Simulation summary

ωB97M-V//r2SCAN+rVV10 gives AlEt3 adsorbed on fluorinated β-Ga2O3(010), with 2.9 terminal F and 8.7 bridging F per nm² (coverage 0.73 per nm², reacted: split into AlC2H5 (on F) and 2 × C2H5 (on Ga), 2 Al-C bonds opened) (remark: not checked against measurements; counts from the monomer, though the vapour can be largely dimers; the surface is metastable, as it has a lower form; other products may be lower) an adsorption energy of the reacted state relative to the gas-phase molecule (negative if exothermic) of -4.23 eV.
rev-vdW-DF2//r2SCAN+rVV10 gives XeF$_2$ on the (111) face of fluorinated bixbyite In$_2$O$_3$ with 3.4 bridging F/nm² (coverage 0.56 per nm², reacted: split into XeF (on O) and F (on In), 1 Xe-F bond opened) (remark: not checked against measurements; other products may be lower) an adsorption energy of the reacted state relative to the gas-phase molecule (negative if exothermic) of -0.88 eV.
RPBE-D3//r2SCAN+rVV10 gives AlMe2(OiPr) adsorbed on bare β-Si3N4(0001) (coverage 0.67 per nm², reacted: split into Al (on N), 2 × CH3 (on Si) and C3H7O (on Si), 2 Al-C and 1 Al-O bonds opened) (remark: not checked against measurements; counts from the monomer, though the vapour can be largely dimers; the surface is metastable, as it has a lower form; other products may be lower) an adsorption energy of the reacted state relative to the gas-phase molecule (negative if exothermic) of -6.86 eV.
r2SCAN+rVV10 gives NF$_3$ on GaN(0001) terminated by a 3:1 mix of OH and H$_2$O on the top Ga atoms (coverage 0.95 per nm², reacted: split into NOF (with O from the surface, unbound) and 2 × F (on Ga), 2 F-N bonds opened) (remark: not checked against measurements; the slab has an unscreened polarization field; the surface is metastable, as it has a lower form; other products may be lower) an adsorption energy of the reacted state relative to the gas-phase molecule (negative if exothermic) of -4.21 eV.
rev-vdW-DF2//r2SCAN+rVV10 predicts that B$_2$H$_6$ on the (111) face of fluorinated bixbyite Y$_2$O$_3$ with 3.1 bridging F/nm² (coverage 0.52 per nm², reacted: 1 of its B on 1 O and 1 Y, 1 of its B on 1 Y, 2 of its H on 1 Y, rearranged, and in the adsorbate 1 B-H bond opened) (remark: not checked against measurements; other products may be lower) has an adsorption energy of the reacted state relative to the gas-phase molecule (negative if exothermic) of -1.72 eV.
rev-vdW-DF2//r2SCAN+rVV10 predicts that SiHCl3 adsorbed on hydroxylated hexagonal La2O3(0001), with 10.0 OH per nm² (coverage 0.83 per nm², reacted: split into SiHCl2 (on O) and Cl (on La), 1 Si-Cl bond opened) (remark: not checked against measurements; one of several forms of this termination; the surface is metastable, as it has a lower form; other products may be lower) has an adsorption energy of the reacted state relative to the gas-phase molecule (negative if exothermic) of -2.49 eV.
ωB97M-V//r2SCAN+rVV10 gives C$_2$H$_4$ on a Si(100)-(2×1) slab whose dimer atoms each carry one F (coverage 0.85 per nm², reacted: 2 of its C on 1 Si, inserted into a surface bond, and in the surface 1 Si-Si bond opened) (remark: not checked against measurements; other products may be lower) an adsorption energy of the reacted state relative to the gas-phase molecule (negative if exothermic) of -1.90 eV.